Computed values

We ran r2SCAN meta-GGA on Hf2PbSi3N8 (space group #6) (remark: doubtful: it includes the strain energy of another functional's geometry) and found that its Pb3Si3N8–Hf3Si3N8 mixing energy (P-6 endmembers as reference) is 5.421 meV per atom.